| crystal | symmetry | theory | remark | energy relative to the composition-weighted average of Sr2SnO4 and Ca2SnO4 in their I4/mmm forms [meV/atom] |
|---|---|---|---|---|
| SrCaSnO4 | Cmcm, No. 63 | WC | doubtful: it includes the strain energy of another functional's geometry | 9.796 |
| SrCa3Sn2O8 | Amm2 | HSE | doubtful: the cell and its end members may not have kept one structure | 7.079 |